Calculations on the reaction Ru(EtCp)2 → C14H17Ru* + H* (by C-H scission; Ru(EtCp)2 = bis(ethylcyclopentadienyl)ruthenium) at a full inhibitor layer of aniline (bound by aniline → C6H6N* + ½ H2; 3.3 per nm²) on clean Ru(10-10) (0.92 nm² supercell) with r2SCAN+rVV10 (remark: r2SCAN+rVV10's magnetism here may be an artefact; the inhibitors move aside, over an unknown barrier) yield a transition-state Bader charge of the reacting Ru atom of 0.30 e, a transition-state Bader charge of the reacting C atom of -0.17 e and a transition-state Bader charge of the reacting H atom of -0.06 e.